Simulation summary

| compound | system | functional | closest bonding distance of adsorbate Al to surface Re [Å] |
|---|---|---|---|
| trimethylaluminium on clean Re(0001) | molecular adsorbate, areal density 0.95 nm⁻² | rev-vdW-DF2 | 2.61 |